Q: What does DFT (PBEsol) give for an ultrathin sheet of Bi2SSb2SeTe4 (remark: doubtful: it includes the strain energy of another functional's geometry)?
A: The mixing enthalpy ΔH_mix with respect to BiSbSeTe2 and BiSbSTe2 in the same 2D structure is -1.674 meV/atom.